Computed values

PbRhTeO6 (space group P-31c) by r²SCAN -> slope of ln(magnetic moment) vs. ln(volume) 1.63, bulk modulus (K) 82.6 GPa
Zr2Co12Si7 (space group P-6) by r²SCAN -> slope of ln(magnetic moment) vs. ln(volume) 2.71, bulk modulus (K) 205 GPa
CaMn3O(PO4)3 (space group P2_1/m) by r²SCAN+U -> slope of ln(magnetic moment) vs. ln(volume) 0.05, bulk modulus (K) 71.4 GPa
MnFeIr2 (space group P4/mmm) by r²SCAN -> slope of ln(magnetic moment) vs. ln(volume) 0.95, bulk modulus (K) 232 GPa